First-principles data

cubic Cs$_{2}$LiFeCl$_{6}$ [Fm-3m], (110) slab, 7.1 Å film by HSE06 (remark: not the ground state) → largest spin moment on one atom 4.135 μB
orthorhombic Cr$_{2}$O$_{3}$ [Immm], (010) slab, 3.9 Å film by PBEsol (remark: not the ground state) → largest spin moment on one atom 2.835 μB
V2Ti2O7 [P-1], (010) surface, 5.0 Å film by r²SCAN+rVV10 → largest spin moment on one atom 1.526 μB
tetragonal IrCo$_{2}$Al [P4/mmm], (110) slab, 5.5 Å film by r2SCAN → largest spin moment on one atom 1.864 μB
hexagonal YMnC$_{2}$ [P6$_{3}$/mmc], (11-20) slab, 8.4 Å film by HSE06 (remark: doubtful: the result may have an error that comes from the set-up or the analysis) → largest spin moment on one atom 3.097 μB
tetragonal MnAgIn$_{2}$Se$_{4}$ [I-42m] by HSE12s → largest spin moment on one atom 4.577 μB
Ba5Cr5O14 [P-3m1], Mo substituting for Cr (site 3 of 3), 1 in 5 by LDA+U (remark: not the ground state) → largest spin moment on one atom 2.895 μB
NdPt2 [Fd-3m] by PBEsol → largest spin moment on one atom 3.088 μB
tetragonal Ta$_{2}$VO$_{6}$ [P4$_{2}$/mnm] by WC (remark: not the ground state) → largest spin moment on one atom 2.349 μB
BaFeTeO6 [P312] by r²SCAN+rVV10 → largest spin moment on one atom 3.408 μB
monoclinic Cu$_{3}$O$_{2}$F$_{2}$ [P2$_{1}$/c] by r2SCAN → largest spin moment on one atom 0.702 μB
CuMn4GaSe8 [I-4m2] by HISS → largest spin moment on one atom 4.373 μB
rhombohedral LaFeO$_{3}$ [R-3c], (11-20) slab, 8.2 Å film by HISS → largest spin moment on one atom 4.032 μB
monoclinic Ti$_{3}$MoS$_{4}$Se$_{2}$Te$_{2}$ [Cm] by r²SCAN+D3(BJ)-ATM → largest spin moment on one atom 0.976 μB
NiTeO4 [Imma] by PBEsol (remark: not the ground state) → largest spin moment on one atom 1.528 μB
rhombohedral Li$_{2}$MgMnF$_{6}$ [R3] by PBEsol → largest spin moment on one atom 4.314 μB